DFT results

With optB88-vdW//rev-vdW-DF2, we obtain for H loss from Mo(N(CH3)2)4* to give Mo(CH3NCH2)(N(CH3)2)3* and H* on Mo(110) in the presence of 11.4 O adatoms per nm² (1.75 nm² of surface per periodic cell) (remark: the same calculation in rev-vdW-DF2 missed its lab check on clean surfaces' barriers; the layer has a lower arrangement that the search missed; any barrier to entering the layer is left out) an E_a,app (from the gas-phase reactant) of -1.81 eV. Calculations on the reaction Ru(EtCp)(dmpd)* → Ru(cyclo[C(CHCH3)CHCHCHCH])(dmpd)* + H* on Ru(0001) precovered with 0.6 dmpd per nm² (1.59 nm² cell, dmpd: 2,4-dimethylpentadienyl) with RPBE//rev-vdW-DF2 (remark: any barrier to entering the layer is left out) yield an E_a,app (from the gas-phase reactant) of 1.54 eV.